C2 N1 Nb1 Ti2 [I4mm], (100) face, slab thickness = 9.2 Å | HSE06 | theoretical band gap: 0.0 eV